Calculated properties

* cubic InBH4 [#216]: DFT-r2SCAN volumetric mass density 2.80 g/cc, energy above the convex hull of competing phases 89 meV atom⁻¹, energy of cohesion 2.97 eV/atom